Calculated properties

Crystal & Space group & System & Method & Remark & Formation enthalpy [eV] \\
\hline
HfZrTiN$_3$ & P3m1, no. 156 & neutral Zr monovacancy, 24-site supercell, all Δμ = 0 relative to the elemental phases & MACE-MPA-0 (machine-learned potential) & - & 2.65 \\
Mg$_3$HgO$_4$ & Cmmm, no. 65 & neutral Hg on the Mg site (site 1 of 2), 32-site supercell, all Δμ = 0 relative to the elemental phases & DFT (PBE) & doubtful & 5.17 \\
SiGe3 & P-6m2 & neutral Ge vacancy (site 1 of 3), 32-atom cell, Si-rich & SevenNet-l3i5 (machine-learned potential) & - & 1.48 \\
Au5Sn & R32 & neutral Au vacancy (next to 10 Au and 2 Sn), 24-atom cell, Sn-rich & DFT-LDA & doubtful: it includes the strain energy of another functional's geometry & 1.32 \\
MoNbN$_2$ & P$\bar{6}$m2, no. 187 & neutral Nb on the Mo site, 36-site supercell, all Δμ = 0 relative to the elemental phases & DFT (PBE) & - & -2.41 \\
SSeSn$_{4}$Te$_{2}$ & P2/m & neutral antisite S on the Te sublattice (site 1 of 2), (001) biaxial strain ε = -1.5% (indexed on the ordered crystal's axes), 32 atoms per cell, elemental reference states & DFT-LDA & - & -0.32 \\
Au$_2$CuIn & P4/mmm, no. 123 & neutral In on the Au site, (001) biaxial strain ε = +1%, 32-atom cell, relative to the pure elements & PW91 & doubtful: it includes the strain energy of another functional's geometry & 0.66 \\
SnGeSeTe & Pm, no. 6 & neutral Se on the Ge site (next to 1 Se and 2 Te), 32-site supercell, all Δμ = 0 relative to the elemental phases & rVV10 & - & 1.08 \\
TaMoN$_2$ & P3m1, no. 156 & neutral Mo monovacancy (site 1 of 2), 32-site supercell, all Δμ = 0 relative to the elemental phases & DFT (r2SCAN) & - & 1.17 \\
WMoS$_2$Se$_2$ & P3m1, no. 156 & neutral S monovacancy (next to 3 Mo), 24-site supercell, all Δμ = 0 relative to the elemental phases & PBE+D3(BJ) & - & 3.45 \\
Pb$_2$SnS$_2$Se & P3m1, no. 156 & neutral Pb interstitial, 24-site supercell, all Δμ = 0 relative to the elemental phases & PET-OMAD-S (machine-learned potential) & - & 2.81 \\
In$_2$AlP$_3$ & P3m1, no. 156 & neutral Al monovacancy, 24-site supercell, all Δμ = 0 relative to the elemental phases & SevenNet-0 (machine-learned potential) & - & 3.44 \\